Simulation summary

With r²SCANh, we obtain for Hf$_3$RbCs$_2$Ge$_3$SbO$_{16}$ (space group #7) a magnetic moment of 0.0 μB/atom.
Calculations on Ga$_2$Mg$_3$P$_4$ (space group #121) with DFT-r2SCAN yield a magnetic moment of 0.0 μB/atom.
Calculations on OsCa$_3$N$_3$ (space group #63) with DFT-r2SCAN yield a magnetic moment of 0.0 μB/atom.
With r²SCAN+rVV10, we obtain for ordered Dy$_2$MgHf$_{0.5}$Zr$_{0.5}$O$_6$ (space group #2) (remark: 4f moments left out) a magnetic moment of 0.0 μB/atom.